Q: What does RPBE+D3 give for tetragonal BiOBr in P4/nmm?
A: The bulk modulus is 38 GPa.

Q: What does MACE-MPA-0 (machine-learned potential) give for NaAlZr2O6 in No. 123 (remark: without LO-TO splitting)?
A: The highest-frequency Γ mode without LO–TO splitting is 774 1/cm.

Q: What does GGA-PBEsol give for ordered NiGe0.125Si0.875 in No. 6 (+3% uniaxial strain along [100])?
A: The volume per atom is 12.0 Å3/atom.

Task: estimate the GGA-PBEsol result for Nb3Si3C5 in No. 8.
Answer: density of states within about 0.4 eV of the Fermi energy 0.193 states/eV per atom

Task: estimate the GGA-PBE result for BaLi2 in P6/mmm.
Answer: density of states within about 0.2 eV of the Fermi energy 0.785 states/eV per atom and average Fermi velocity 4.239 10⁵ m/s

Q: What does DFT-LDA give for LiMg6GaO8 in No. 123?
A: The computed Eg^dir is 3.011 eV.

Q: What does GGA-PBEsol give for TiTa4Ru5 in P4/mmm?
A: The ΔHf is -0.38 eV per atom.

Q: What does rev-vdW-DF2 give for BP in No. 187 (+1% biaxial strain in the (0001) plane) (remark: doubtful: the k-points may have missed a band edge, or a crossing of bands)?
A: The hole eff. mass (directional harmonic avg.) is 0.382 m0.